1. gallium(III) arsenide (GaAs) [F-43m], interstitial Zn at the perfect screw dislocation, Burgers vector 1/2⟨110⟩, line along ⟨110⟩, core structure: glide set, reconstructed with a double period, one defect per 16.0 Å of line: HSE06 on r2SCAN geometries (remark: the same calculation in r2SCAN missed its lab check in Si) binding energy to the dislocation (positive = attractive) for a mid-gap Fermi level, charge state 0 at the core and +2 in the bulk 2.16 eV, segregation energy to the dislocation for charge state 0, sign chosen so that positive means attraction 2.37 eV
2. silicon carbide (SiC) [F-43m], B interstitial at the C-core 90° Shockley partial dislocation, Burgers vector 1/6⟨112⟩, line along ⟨110⟩, glide plane (111), core structure: glide set, with the double-period reconstruction, one defect per 12.3 Å of line: HSE06 on r2SCAN geometries (remark: the same calculation in r2SCAN missed its lab check in Si) binding energy to the dislocation (positive = attractive) for a mid-gap Fermi level, charge state +1 at the core and +3 in the bulk 4.20 eV, segregation energy to the dislocation for charge state +1, sign chosen so that positive means attraction 4.94 eV
3. silicon (Si) [Fd-3m], Re_Si at the 60° perfect dislocation, Burgers vector 1/2⟨110⟩, line along ⟨110⟩, glide plane (111), core structure: glide set, with a 5/7 ring and its core atoms paired along the line, one defect per 15.4 Å of line: dielectric-dependent r2SCAN hybrid on r2SCAN geometries (remark: the same calculation in r2SCAN missed its lab check) segregation energy to the dislocation for charge state -1, sign chosen so that positive means attraction 0.96 eV